Simulation summary

crystal & case & method & remark & Al 2p3/2 binding energy shift relative to the substrate peak [eV] \\
\hline
amorphous Al$_2$O$_3$ with 7.2 F atoms/nm² & surface Al atom (bonded to F and 3 O, and to N of the adsorbate; 1.5 Å below the adsorbate-free surface's top heavy atom) beside intact adsorbed SiMe3(NMe2), adsorbed at a surface density of 0.90 × 10¹⁴ per cm² & HSE06 ΔSCF on r²SCAN+rVV10 geometries & its lab check passed, but had no case like this; one small patch, and a learned potential made the glass; the surface is metastable, as it has a lower form; a bond of the surface opens & 0.53 \\